{"formula": "WRh6Zn5", "sg": "Cmmm, orthorhombic", "xc": "r2SCAN meta-GGA", "field gradient Vzz (W) [×10²¹ V/m²]": -1.36, "field gradient's asymmetry (W)": 0.72}
{"formula": "Cs4TlPb3F12", "sg": "Im-3m, cubic", "xc": "r2SCAN meta-GGA", "field gradient Vzz (Cs) [×10²¹ V/m²]": -1.22, "field gradient's asymmetry (Cs)": 0.00, "quadrupole coupling size (Cs) [MHz]": 0.101, "highest NQR line (Cs) [MHz]": 0.022, "field gradient Vzz (Tl) [×10²¹ V/m²]": 0.00, "field gradient Vzz (Pb) [×10²¹ V/m²]": -3.34}
{"formula": "Sn4SbP2", "sg": "R-3m, rhombohedral", "xc": "r²SCAN+rVV10", "field gradient Vzz (Sb) [×10²¹ V/m²]": 8.28, "field gradient's asymmetry (Sb)": 0.00, "quadrupole coupling size (Sb) [MHz]": 109, "highest NQR line (Sb) [MHz]": 32.6, "field gradient Vzz (P) [×10²¹ V/m²]": -1.05, "field gradient's asymmetry (P)": 0.00}
{"formula": "Mg3Pt4Si2", "sg": "C2/m, monoclinic", "xc": "r2SCAN meta-GGA", "field gradient Vzz (Si) [×10²¹ V/m²]": 3.23, "field gradient's asymmetry (Si)": 0.82}
{"formula": "Mg2Ga2Al3", "sg": "Cmmm, orthorhombic", "xc": "r2SCAN meta-GGA", "field gradient Vzz (Mg) [×10²¹ V/m²]": 0.41, "field gradient's asymmetry (Mg)": 0.25, "quadrupole coupling size (Mg) [MHz]": 1.97, "highest NQR line (Mg) [MHz]": 0.585, "field gradient Vzz (Ga) [×10²¹ V/m²]": -4.18, "field gradient's asymmetry (Ga)": 0.74}
{"formula": "La2AsTe", "sg": "R-3m, rhombohedral", "xc": "r²SCAN+rVV10", "field gradient Vzz (La) [×10²¹ V/m²]": 0.32, "field gradient's asymmetry (La)": 0.00, "quadrupole coupling size (La) [MHz]": 1.58, "highest NQR line (La) [MHz]": 0.340, "field gradient Vzz (As) [×10²¹ V/m²]": 0.96, "field gradient's asymmetry (As)": 0.00}
{"formula": "NaGdCoWO6", "sg": "P2_1, monoclinic", "xc": "r²SCAN+U", "field gradient Vzz (W) [×10²¹ V/m²]": 8.00, "field gradient's asymmetry (W)": 0.54}
{"formula": "ScRu4Sn6", "sg": "I-42m, tetragonal", "xc": "r2SCAN meta-GGA", "field gradient Vzz (Sc) [×10²¹ V/m²]": 3.98, "field gradient's asymmetry (Sc)": 0.00, "quadrupole coupling size (Sc) [MHz]": 21.2, "highest NQR line (Sc) [MHz]": 4.54, "field gradient Vzz (Ru) [×10²¹ V/m²]": 6.41, "field gradient's asymmetry (Ru)": 0.40}
{"formula": "La2RhAg", "sg": "R-3m, rhombohedral", "xc": "r2SCAN meta-GGA", "field gradient Vzz (La) [×10²¹ V/m²]": -1.64, "field gradient's asymmetry (La)": 0.00, "quadrupole coupling size (La) [MHz]": 8.16, "highest NQR line (La) [MHz]": 1.75, "field gradient Vzz (Rh) [×10²¹ V/m²]": -1.79, "field gradient's asymmetry (Rh)": 0.00}
{"formula": "Ba3Y2WO9", "sg": "P-3m1, trigonal", "xc": "r2SCAN meta-GGA", "field gradient Vzz (Y) [×10²¹ V/m²]": -0.25, "field gradient's asymmetry (Y)": 0.00, "field gradient Vzz (W) [×10²¹ V/m²]": 2.78, "field gradient's asymmetry (W)": 0.00}
{"formula": "Li4AgAl", "sg": "Immm, orthorhombic", "xc": "r2SCAN meta-GGA", "field gradient Vzz (Al) [×10²¹ V/m²]": 1.20, "field gradient's asymmetry (Al)": 0.73, "quadrupole coupling size (Al) [MHz]": 4.24, "highest NQR line (Al) [MHz]": 1.17}
{"formula": "Ta3SBr4Cl3", "sg": "P3m1, trigonal", "xc": "r²SCAN+rVV10", "field gradient Vzz (Ta) [×10²¹ V/m²]": -20.2, "field gradient's asymmetry (Ta)": 0.08, "quadrupole coupling size (Ta) [MHz]": 1545, "highest NQR line (Ta) [MHz]": 331, "field gradient Vzz (S) [×10²¹ V/m²]": -1.23, "field gradient's asymmetry (S)": 0.00}
{"formula": "BSF", "sg": "P21/m", "xc": "r²SCAN+rVV10", "field gradient Vzz (B) [×10²¹ V/m²]": -0.58, "field gradient's asymmetry (B)": 0.54, "quadrupole coupling size (B) [MHz]": 0.571, "highest NQR line (B) [MHz]": 0.299, "field gradient Vzz (S) [×10²¹ V/m²]": -7.00, "field gradient's asymmetry (S)": 0.70}
{"formula": "AcScGeO5", "sg": "C2/c, monoclinic", "xc": "r2SCAN meta-GGA", "field gradient Vzz (Ge) [×10²¹ V/m²]": 2.80, "field gradient's asymmetry (Ge)": 0.02, "quadrupole coupling size (Ge) [MHz]": 13.3, "highest NQR line (Ge) [MHz]": 2.21}
{"formula": "CuAg2Au6", "sg": "C2/m, monoclinic", "xc": "r2SCAN meta-GGA", "field gradient Vzz (Ag) [×10²¹ V/m²]": -1.09, "field gradient's asymmetry (Ag)": 0.47}
{"formula": "CaRh6As4", "sg": "P-6m2, hexagonal", "xc": "r2SCAN meta-GGA", "field gradient Vzz (Ca) [×10²¹ V/m²]": -0.78, "field gradient's asymmetry (Ca)": 0.00, "quadrupole coupling size (Ca) [MHz]": 0.771, "highest NQR line (Ca) [MHz]": 0.165}
{"formula": "VCo2Ni8", "sg": "C2/m", "xc": "r2SCAN meta-GGA", "field gradient Vzz (V) [×10²¹ V/m²]": -0.53, "field gradient's asymmetry (V)": 0.72, "quadrupole coupling size (V) [MHz]": 0.661, "highest NQR line (V) [MHz]": 0.134, "field gradient Vzz (Co) [×10²¹ V/m²]": -2.58, "field gradient's asymmetry (Co)": 0.72}
{"formula": "Y3CoBi", "sg": "P2_1/m, monoclinic", "xc": "r²SCAN+rVV10", "field gradient Vzz (Bi) [×10²¹ V/m²]": 12.1, "field gradient's asymmetry (Bi)": 0.58, "quadrupole coupling size (Bi) [MHz]": 123, "highest NQR line (Bi) [MHz]": 20.0}
{"formula": "rubidium-intercalated graphite (RbC8)", "xc": "r2SCAN meta-GGA", "field gradient Vzz (Rb) [×10²¹ V/m²]": -7.46, "field gradient's asymmetry (Rb)": 0.03, "quadrupole coupling size (Rb) [MHz]": 24.1, "highest NQR line (Rb) [MHz]": 12.1}
{"formula": "Nb4ZnC2", "sg": "Cmcm, orthorhombic", "xc": "r2SCAN meta-GGA", "field gradient Vzz (Zn) [×10²¹ V/m²]": 0.19, "field gradient's asymmetry (Zn)": 0.43, "quadrupole coupling size (Zn) [MHz]": 0.563, "highest NQR line (Zn) [MHz]": 0.163, "field gradient Vzz (C) [×10²¹ V/m²]": -0.54, "field gradient's asymmetry (C)": 0.06}
{"formula": "Cr4SnSe8", "sg": "R-3m, rhombohedral", "xc": "r2SCAN meta-GGA", "field gradient Vzz (Sn) [×10²¹ V/m²]": -2.98, "field gradient's asymmetry (Sn)": 0.00}
{"formula": "Li5H4F", "sg": "R-3m, rhombohedral", "xc": "r2SCAN meta-GGA", "field gradient Vzz (F) [×10²¹ V/m²]": 0.32, "field gradient's asymmetry (F)": 0.00}
{"formula": "LaFe9Si4", "sg": "I4/mcm, tetragonal", "xc": "r2SCAN meta-GGA", "field gradient Vzz (La) [×10²¹ V/m²]": -4.24, "field gradient's asymmetry (La)": 0.00, "quadrupole coupling size (La) [MHz]": 21.1, "highest NQR line (La) [MHz]": 4.53, "field gradient Vzz (Si) [×10²¹ V/m²]": -1.96, "field gradient's asymmetry (Si)": 0.68}
{"formula": "Nb2V4Au3C3", "sg": "C2/c, monoclinic", "xc": "r2SCAN meta-GGA", "field gradient Vzz (Nb) [×10²¹ V/m²]": 4.28, "field gradient's asymmetry (Nb)": 0.08, "quadrupole coupling size (Nb) [MHz]": 33.1, "highest NQR line (Nb) [MHz]": 5.52}
{"formula": "CsLiSrBr4", "sg": "P2_1/m, monoclinic", "xc": "r²SCAN+rVV10", "field gradient Vzz (Cs) [×10²¹ V/m²]": -4.83, "field gradient's asymmetry (Cs)": 0.55, "quadrupole coupling size (Cs) [MHz]": 0.401, "highest NQR line (Cs) [MHz]": 0.083, "field gradient Vzz (Li) [×10²¹ V/m²]": -0.029, "field gradient's asymmetry (Li)": 0.05}
{"formula": "SnRuSbO6", "sg": "P4_2nm, tetragonal", "xc": "r2SCAN meta-GGA", "field gradient Vzz (Sn) [×10²¹ V/m²]": 5.89, "field gradient's asymmetry (Sn)": 0.45, "field gradient Vzz (Ru) [×10²¹ V/m²]": -16.5, "field gradient's asymmetry (Ru)": 0.41, "quadrupole coupling size (Ru) [MHz]": 183, "highest NQR line (Ru) [MHz]": 53.2}
{"formula": "C22H14Cl2O", "sg": "Pc, monoclinic", "xc": "r²SCAN+rVV10", "field gradient Vzz (O) [×10²¹ V/m²]": -21.0, "field gradient's asymmetry (O)": 0.24, "quadrupole coupling size (O) [MHz]": 13.0, "highest NQR line (O) [MHz]": 3.86}
{"formula": "CH3CsN2O", "sg": "P2_12_12_1, orthorhombic", "xc": "r²SCAN+rVV10", "field gradient Vzz (Cs) [×10²¹ V/m²]": 8.26, "field gradient's asymmetry (Cs)": 0.51, "quadrupole coupling size (Cs) [MHz]": 0.685, "highest NQR line (Cs) [MHz]": 0.143, "field gradient Vzz (C) [×10²¹ V/m²]": 2.93, "field gradient's asymmetry (C)": 0.62}
{"formula": "CoTaO4", "sg": "C2/m, monoclinic", "xc": "r²SCAN+U", "field gradient Vzz (Co) [×10²¹ V/m²]": 3.92, "field gradient's asymmetry (Co)": 0.54, "quadrupole coupling size (Co) [MHz]": 39.8, "highest NQR line (Co) [MHz]": 8.27, "field gradient Vzz (Ta) [×10²¹ V/m²]": 8.18, "field gradient's asymmetry (Ta)": 0.76}
{"formula": "Pd8AgZn2", "sg": "C2/m", "xc": "r2SCAN meta-GGA", "field gradient Vzz (Ag) [×10²¹ V/m²]": 0.66, "field gradient's asymmetry (Ag)": 0.40, "field gradient Vzz (Zn) [×10²¹ V/m²]": -1.38, "field gradient's asymmetry (Zn)": 0.63, "quadrupole coupling size (Zn) [MHz]": 4.06, "highest NQR line (Zn) [MHz]": 1.14}
{"formula": "SrNi2Rh", "sg": "Pmmn, orthorhombic", "xc": "r2SCAN meta-GGA", "field gradient Vzz (Sr) [×10²¹ V/m²]": -9.02, "field gradient's asymmetry (Sr)": 0.09, "quadrupole coupling size (Sr) [MHz]": 66.5, "highest NQR line (Sr) [MHz]": 11.1, "field gradient Vzz (Ni) [×10²¹ V/m²]": -2.30, "field gradient's asymmetry (Ni)": 0.28}
{"formula": "LaAgNb2O7", "sg": "I-4m2, tetragonal", "xc": "r2SCAN meta-GGA", "field gradient Vzz (Ag) [×10²¹ V/m²]": 1.64, "field gradient's asymmetry (Ag)": 0.00, "field gradient Vzz (La) [×10²¹ V/m²]": 3.59, "field gradient's asymmetry (La)": 0.00, "quadrupole coupling size (La) [MHz]": 17.9, "highest NQR line (La) [MHz]": 3.84}